{"formula": "nickel disilicide (NiSi2)", "sg": "Fm-3m", "case": "P on Si's site near Si on Ni's site", "xc": "r2SCAN", "remark": "not checked against measurements; the real crystal may never be dilute in its defects", "E_f − E_f(P_Ni) [eV]": -0.16}